Simulation summary

| Crystal | Symmetry | System | Theory | Result |
|---|---|---|---|---|
| PtPd8Sn2 | Immm | (001) surface, 5.9 Å film | DFT (PBEsol) | calculated E_gap 0.00 eV |
| Au3Cu(110) slab | Pmmm, orthorhombic | 8.1 Å thin film | DFT (PBEsol) | density of states within about 0.2 eV of the Fermi energy 0.359 states/eV per atom |
| InGaAl3P5 | P1, triclinic | - | HISS | calculated max. energy gap near EF 2.349 eV; calculated energy separation between the highest filled and lowest empty states 2.349 eV |
| SrAg2SbAs | P4/nmm | - | PET-MAD-S 1.6 (machine-learned potential) | E_form -0.46 eV/atom |